First-principles data

When tetragonal Bi2MnSr (space group I-4m2) (+2.25% uniaxial strain along [110]) is calculated with DFT (PBE), the net moment is 0.0 μB per atom.
When monoclinic Al7As2P4Sb (space group Cm) is calculated with PBE+D3(BJ), the energy of formation is -0.5 eV per atom.